Task: estimate the binary-encounter-Bethe (BEB) theory on Hartree-Fock orbitals with an ωB97M-V threshold result for gaseous LaCl3 (name: lanthanum trichloride) (remark: not checked against measurements; Hartree-Fock's electronic state may differ from DFT's).
Answer: Maxwell-averaged electron ionisation rate coefficient ⟨σv⟩ at Te = 2 eV 2.9e-16 m³/s, Maxwell-averaged electron ionisation rate coefficient ⟨σv⟩ at Te = 3 eV 2.8e-15 m³/s, Maxwell-averaged electron ionisation rate coefficient ⟨σv⟩ at Te = 5 eV 2e-14 m³/s and Maxwell-averaged electron ionisation rate coefficient ⟨σv⟩ at Te = 10 eV 1e-13 m³/s

Task: estimate the binary-encounter-Bethe (BEB) theory on Hartree-Fock orbitals with an ωB97M-V threshold result for gaseous Mo(C4H6)(CO)2 (name: (butadiene)dicarbonylmolybdenum) (remark: not checked against measurements; Hartree-Fock's electronic state may differ from DFT's).
Answer: Maxwell-averaged electron ionisation rate coefficient ⟨σv⟩ at Te = 2 eV 1.3e-15 m³/s, Maxwell-averaged electron ionisation rate coefficient ⟨σv⟩ at Te = 3 eV 6.9e-15 m³/s, Maxwell-averaged electron ionisation rate coefficient ⟨σv⟩ at Te = 5 eV 3.4e-14 m³/s and Maxwell-averaged electron ionisation rate coefficient ⟨σv⟩ at Te = 10 eV 1.5e-13 m³/s

Q: What does binary-encounter-Bethe (BEB) theory on Hartree-Fock orbitals with an ωB97M-V threshold give for gaseous ZnBr2 (name: zinc dibromide) (remark: not checked against measurements)?
A: The Maxwell-averaged electron ionisation rate coefficient ⟨σv⟩ at Te = 2 eV is 2.9e-16 m³/s, the Maxwell-averaged electron ionisation rate coefficient ⟨σv⟩ at Te = 3 eV is 2.6e-15 m³/s, the Maxwell-averaged electron ionisation rate coefficient ⟨σv⟩ at Te = 5 eV is 1.7e-14 m³/s and the Maxwell-averaged electron ionisation rate coefficient ⟨σv⟩ at Te = 10 eV is 8.3e-14 m³/s.

Task: estimate the binary-encounter-Bethe (BEB) theory on Hartree-Fock orbitals with an ωB97M-V threshold result for gaseous SiF2(NH2)2 (name: diaminodifluorosilane) (remark: not checked against measurements).
Answer: Maxwell-averaged electron ionisation rate coefficient ⟨σv⟩ at Te = 2 eV 1.3e-16 m³/s, Maxwell-averaged electron ionisation rate coefficient ⟨σv⟩ at Te = 3 eV 1.1e-15 m³/s, Maxwell-averaged electron ionisation rate coefficient ⟨σv⟩ at Te = 5 eV 8e-15 m³/s and Maxwell-averaged electron ionisation rate coefficient ⟨σv⟩ at Te = 10 eV 4.8e-14 m³/s